Simulation summary

crystal; symmetry; method; remark; formation energy per atom [eV per atom]
BaLuCu2Ge2; P-3m1; OFR2; doubtful: it includes the strain energy of another functional's geometry; -0.58
Ag2ZnPbTe4; I-4, tetragonal; LDA; -; -0.11
Rh5InAl4; P4/mmm, tetragonal; r2SCAN; -; -1.03
thortveitite-type yttrium disilicate; -; HSE06; -; -3.44
Mg2Sc3Cu; P4/mmm, tetragonal; MACE-MPA-0 (machine-learned potential); -; -0.10
Al4N2PAs; R3m, rhombohedral; PBEsol; -; -0.59
Na2MgZnAs2; P-4m2, tetragonal; r2SCAN; -; -0.68
Ti3MoWAl; I4/mmm; OFR2; -; -0.20
KBiTi2O6; P4mm; HSE06; doubtful: it relaxed to a cell whose proportions differ from the given one's by over 8%; -2.51
TaWSe3Te; P3m1; HSE06+D3(BJ); -; -0.60
Ga3AlBi3As; Pm, monoclinic; PBEsol; -; 0.01
Cu2Al2S3O; Pm; r2SCAN; -; -1.09
ScGa2AlO6; R-3, rhombohedral; RPA@r2SCAN; -; -2.78
Ta2RuNi; P4/mmm, tetragonal; r2SCAN+rVV10; -; -0.23
Al5PAs3Sb; Imm2, orthorhombic; r2SCAN; -; -0.55
FeGaSn; F-43m, cubic; RPA@PBEsol; "not the ground state; doubtful: it includes the strain energy of another functional's geometry"; 0.12